First-principles data

acetic acid adsorbed on bare amorphous Al2O3 (not dissociated, surface concentration 0.90E14 cm-2) was studied in RPBE-D3//r2SCAN+rVV10 (remark: not checked against measurements; one small patch, and a learned potential made the glass; at best metastable, as a reacted form is lower in r2SCAN+rVV10), where its adsorption energy, negative when adsorption is favourable equals -1.53 eV.
Hf(NMe2)4 adsorbed on GaAs(100)-(2×2), ending in As-S pairs (not dissociated, surface concentration 0.78E14 cm-2) was studied in rev-vdW-DF2//r2SCAN+rVV10 (remark: not checked against measurements; a bond of the surface opens), where its adsorption energy, negative when adsorption is favourable equals -1.02 eV.
Within RPBE//rev-vdW-DF2, SiH2I2 adsorbed on Si-terminated C54-TiSi2(111) precovered with 5.9 I per nm² (1.36 nm² cell) (remark: the same calculation in rev-vdW-DF2 missed its lab check on clean surfaces; the layer has a lower arrangement that the search missed) is found to have a surface binding energy of the adsorbate, E<sub>b</sub> (negative if bound) of 0.49 eV.
ZrCl<sub>4</sub> on fluorinated r-GeO<sub>2</sub>(110) with terminal and bridging F densities of 5.6 and 5.6 nm⁻² (not dissociated, surface concentration 0.93E14 cm-2) was studied in r2SCAN+rVV10 (remark: not checked against measurements; depends on the slab's thickness), where its adsorption energy, negative when adsorption is favourable equals -0.60 eV.
Within r2SCAN+rVV10, SiHMe3 adsorbed on aminated monoclinic HfO2(001), with 3.8 bridging NH2 and 3.8 bridging OH per nm² (not dissociated, surface concentration 0.95E14 cm-2) (remark: not checked against measurements; the surface is metastable, as it has a lower form) is found to have an adsorption energy, negative when adsorption is favourable of -0.60 eV.
IrCl3 adsorbed on Ir(111) precovered with 4.8 C2H5 per nm² (1.03 nm² cell) was studied in optB88-vdW//rev-vdW-DF2 (remark: the same calculation in rev-vdW-DF2 missed its lab check on clean surfaces), where its surface binding energy of the adsorbate, E<sub>b</sub> (negative if bound) equals -3.52 eV.
CH<sub>3</sub>CH<sub>2</sub>OH adsorbed on the (0001) face of ruthenium after preadsorption of 1.9 C5H4CH3 groups per nm² (in-plane cell area 1.59 nm²) was studied in optB88-vdW//rev-vdW-DF2 (remark: the same calculation in rev-vdW-DF2 missed its lab check on clean surfaces), where its surface binding energy of the adsorbate, E<sub>b</sub> (negative if bound) equals -0.82 eV.
Within HSE06-D3//r2SCAN+rVV10, PH<sub>3</sub> on fluorinated bixbyite Y<sub>2</sub>O<sub>3</sub>(111) (9.3 F/nm²) (not dissociated, surface concentration 0.52E14 cm-2) (remark: not checked against measurements; one of several forms of this termination) is found to have an adsorption energy, negative when adsorption is favourable of -0.57 eV.
the I adatom on Si-terminated tetragonal WSi<sub>2</sub>(112) at an initial O coverage of 14.5 nm⁻² (in-plane cell area 1.24 nm²) was studied in optB88-vdW//rev-vdW-DF2 (remark: the same calculation in rev-vdW-DF2 missed its lab check on clean surfaces; the surface itself rearranges; the layer rearranges into a lower form than its reference; may include a further rebuilding of the surface), where its surface binding energy of the adsorbate, E<sub>b</sub> (negative if bound) equals -1.89 eV and its ΔΔE_ads vs. clean surface (positive = weaker binding) equals 0.87 eV.
Si2Cl6 adsorbed on Si-terminated IrSi(011) (axes b < a < c) precovered with 10.2 P per nm² (1.57 nm² cell) was studied in RPBE//rev-vdW-DF2 (remark: the same calculation in rev-vdW-DF2 missed its lab check on clean surfaces), where its surface binding energy of the adsorbate, E<sub>b</sub> (negative if bound) equals 0.58 eV and its ΔΔE_ads vs. clean surface (positive = weaker binding) equals 0.17 eV.
MoO2Cl2 adsorbed on GaN(0001), with three F for every four top Ga atoms (coverage 0.95 per nm², intact) was studied in rev-vdW-DF2//r2SCAN+rVV10 (remark: not checked against measurements; the slab has an unscreened polarization field; a bond of the surface opens), where its adsorption energy, negative when adsorption is favourable equals -1.71 eV.
Within ωB97M-V//r2SCAN+rVV10, H<sub>2</sub>O<sub>2</sub> on anatase TiO<sub>2</sub>(101) fluorinated to 5.2 nm⁻² terminal F plus 5.2 nm⁻² bridging F (not dissociated, surface concentration 0.86E14 cm-2) (remark: not checked against measurements) is found to have an adsorption energy, negative when adsorption is favourable of -0.33 eV.
Within rev-vdW-DF2//r2SCAN+rVV10, SiMe2(NMe2)2 adsorbed on bare MgO(100) (not dissociated, surface concentration 0.71E14 cm-2) (remark: not checked against measurements) is found to have an adsorption energy, negative when adsorption is favourable of -0.72 eV.
Within r2SCAN+rVV10, pyridine adsorbed on hydroxylated monoclinic ZrO2(-111), with 2.3 terminal OH, 2.3 bridging OH and 2.3 H2O per nm² (not dissociated, surface concentration 0.75E14 cm-2) (remark: not checked against measurements) is found to have an adsorption energy, negative when adsorption is favourable of -1.34 eV.
HBr adsorbate on a clean GaSb(110) substrate (not dissociated, surface concentration 0.63E14 cm-2) was studied in RPBE-D3//r2SCAN+rVV10 (remark: the same calculation in r2SCAN+rVV10 missed its lab check; at best metastable, as a reacted form is lower in r2SCAN+rVV10), where its adsorption energy, negative when adsorption is favourable equals -0.28 eV.
Within RPBE//rev-vdW-DF2, RhCl(PF3)2 adsorbed on Rh(111) already carrying 15.9 Zn adatoms per square nanometre (surface cell area 1.57 nm²) (remark: the same calculation in rev-vdW-DF2 missed its lab check on clean surfaces; it may split as it lands) is found to have a surface binding energy of the adsorbate, E<sub>b</sub> (negative if bound) of -1.15 eV and a ΔΔE_ads vs. clean surface (positive = weaker binding) of 0.33 eV.
DEZ on clean ZrN(100) (not dissociated, surface concentration 0.73E14 cm-2) was studied in r2SCAN+rVV10 (remark: this method missed its lab check), where its adsorption energy, negative when adsorption is favourable equals -1.72 eV.
Within rev-vdW-DF2, CH<sub>3</sub>NCH<sub>2</sub>* on Al-terminated NiAl(100) (remark: this method missed its lab check) is found to have a surface binding energy of the adsorbate, E<sub>b</sub> (negative if bound) of -2.70 eV and a formation energy w.r.t. CH<sub>4</sub>(g) + NH<sub>3</sub>(g) + H<sub>2</sub>(g) of 0.41 eV.
SiMe2(NMe2)2 adsorbed on fluorinated bixbyite In2O3(111), with 3.4 bridging F per nm² (not dissociated, surface concentration 0.56E14 cm-2) was studied in rev-vdW-DF2//r2SCAN+rVV10 (remark: not checked against measurements; a bond of the surface opens), where its adsorption energy, negative when adsorption is favourable equals -1.11 eV.
Within HSE06-D3//r2SCAN+rVV10, aniline adsorbed on β-Si3N4(0001) with 6.0 Cl and 6.0 NH per nm² (not dissociated, surface concentration 0.67E14 cm-2) (remark: not checked against measurements) is found to have an adsorption energy, negative when adsorption is favourable of -0.46 eV.
SiH2I2 adsorbed on Si(110), with one H on each top Si atom (coverage 0.80 per nm², intact) was studied in RPBE-D3//r2SCAN+rVV10 (remark: not checked against measurements), where its adsorption energy, negative when adsorption is favourable equals -0.38 eV.
Within r2SCAN+rVV10//rev-vdW-DF2, CoH(PF3)4 adsorbed on Co/Si-terminated CoSi(100) precovered with 3.8 I per nm² (1.56 nm² cell) (remark: the same calculation in rev-vdW-DF2 missed its lab check on clean surfaces; the search may have missed a lower arrangement of the layer; the slab's lower magnetic state isn't used) is found to have a surface binding energy of the adsorbate, E<sub>b</sub> (negative if bound) of -0.90 eV and a ΔΔE_ads vs. clean surface (positive = weaker binding) of -0.06 eV.
SiH<sub>2</sub>I<sub>2</sub> adsorbate on a clean AlN(10-10) substrate (not dissociated, surface concentration 1.08E14 cm-2) was studied in RPBE-D3//r2SCAN+rVV10 (remark: not checked against measurements; at best metastable, as a reacted form is lower in r2SCAN+rVV10), where its adsorption energy, negative when adsorption is favourable equals -3.09 eV.
Ru(CO)<sub>5</sub> on the C<sub>2</sub>H<sub>5</sub>-modified RuAl(100) slab (aluminum termination, initial C<sub>2</sub>H<sub>5</sub> surface density 5.0 per nm²) (in-plane cell area 1.61 nm²) was studied in optB88-vdW//rev-vdW-DF2 (remark: the same calculation in rev-vdW-DF2 missed its lab check on clean surfaces), where its surface binding energy of the adsorbate, E<sub>b</sub> (negative if bound) equals -0.75 eV and its ΔΔE_ads vs. clean surface (positive = weaker binding) equals 1.40 eV.